CHOH(ads) on Ir(111) with an initial acetylacetonate coverage of 3.1 per nm² (1.61 nm² cell, acac: acetylacetonate) was studied in r²SCAN+rVV10//rev-vdW-DF2 (remark: the same calculation in rev-vdW-DF2 missed its lab check on clean surfaces; the layer rearranges into a lower form than its reference; the layer has a lower arrangement that the search missed; the search may have missed a lower arrangement of the layer), where its formation energy (against CH4(g), H2O(g) and H2(g)) equals 1.95 eV.